Computed values

When a Si dangling bond (backed by three Si, a model of the Pb1 centre) near the interface of SiO2/Si(001) interface (0.6 Å into the Si from interface 2, total charge 0, reaction: Si-H + HF → Si-F + H2) is calculated with HISS (remark: one path at one site in one model; not checked against measurements), the E(initial) w.r.t. isolated passivated site (q = 0) + gas-phase HF is -0.01 eV, the TS energy vs. isolated neutral passivated site + HF(g) is 1.75 eV and the E(separated products) − E(separated reactants) is -0.77 eV.